Simulation summary

CrCaTlF₆ in Imma by r2SCAN+U -> mean Tl Bader volume 31.0 Å^3, mean Ca Bader volume 11.9 Å^3, mean Cr Bader volume 7.5 Å^3, mean F Bader volume 14.8 Å^3
Ta₂Rb₃BS₁₁ in Cc by r2SCAN+rVV10 -> mean Rb Bader volume 27.8 Å^3, mean Ta Bader volume 12.0 Å^3, mean B Bader volume 4.6 Å^3, mean S Bader volume 29.1 Å^3